First-principles data

Formula & Symmetry & Case & Functional & Result \\
\hline
SrRuOsO6 & P312 & (11-20) surface, 5.3 Å film & r2SCAN & electron affinity χ 3.7 eV \\
zircon TbVO$_{4}$(100) surface & - & 10.7 Å film & PBEsol & electron affinity χ 5.0 eV \\
HfTa$_{5}$Mn$_{6}$ & Cmmm & - & PBEsol & length of lattice vector a 4.298 Å; b lattice parameter 12.88 Å; lattice parameter c 6.077 Å; density 13.95 g/cm3; mean nearest-neighbour distance 2.610 Å; shortest interatomic distance d$_{min}$ 2.601 Å \\
Pt$_{3}$Se$_{4}$ & R$\bar{3}$m & P substitutional on Se (PSe) (site 2 of 2), 1 in 16 & rVV10 & N(E) within ~0.4 eV of E$_{F}$ 0.351 states/eV per atom \\
V3Al & Cmmm & (010) surface, 4.2 Å film & WC & N(E) within ~0.2 eV of E$_{F}$ 1.181 states/eV per atom \\
In$_{4}$GaAs$_{3}$Sb$_{2}$(11$\bar{2}$0) surface & R3m & 6.6 Å film & PBEsol & calculated E$_{g}$ (direct) 0.492 eV \\
HfZrGe$_{2}$ & Pmc2$_{1}$ & - & PET-OMAD-S (machine-learned potential) & formation enthalpy -0.8 eV atom⁻¹ \\
In2AlSb3 & Imm2 & (010) surface, 6.8 Å film & PBEsol & electron affinity χ 4.6 eV \\
Ta2WMn & P4/mmm & (110) surface, 4.4 Å film & r2SCAN & calculated energy band gap 0.0 eV \\
SnNi$_{2}$SeS$_{2}$ & C2/m & - & PBEsol & mean atomic volume 17 Å³ per atom \\
PbCdI4 & C2/m & sheet, 1 layer & SCAN+rVV10 & calculated energy band gap 2.7 eV \\
Ca$_{2}$SnSe$_{4}$ & Cmmm & neutral Sn interstitial ($\mathrm{Sn_{i}}$), 28-atom cell & N12-SX & calculated widest gap in the density of states around E$_{F}$ 0.589 eV; calculated E$_{LUMO}$ − E$_{HOMO}$ 0.000 eV \\